{"compound": "Co1 P1 W1", "space_group": "Pnma, no. 62", "system": "-0.5% biaxial strain in the (001) plane", "method": "GGA-PBE", "energy difference ΔE with respect to the unstrained lattice [meV/atom]": 0.893, "⟨σ∥⟩ (tension positive) [GPa]": -2.318}